At the r2SCAN+rVV10 level, the band of the O-H stretch of OH bonded to Ga (2 modes per cell) at the reacting site before the step Ga-O-H* + HfCl4 → Ga-O-HfCl3* + HCl (earlier: GaMe3 binds at O-H and loses Me as CH4, then H2O replaces the grafted group's Me with OH, releasing CH4 (twice)) on α-cristobalite SiO2(101) slab bearing 4.9 single silanols (≡Si-OH) per square nanometer of surface (cell area 1.6 nm²) shows an average length of the stretching bonds of 0.961 Å and a longitudinal Cartesian force constant between the bonded atoms of 50.3 eV/Å².